Crystal & System & Functional & Remark & Minimum O-Ge distance between adsorbate O and surface Ge [angstrom] & Largest change in oxygen-oxygen bond length on adsorption [angstrom] \\
\hline
O2 adsorbed on bare Ge(111), with adatoms and rest atoms (2×2) & undissociated, 0.60 molecules/nm² & r2SCAN+rVV10 & at best metastable, as a reacted form is lower in r2SCAN+rVV10; a bond of the surface opens & 1.90 & 0.253 \\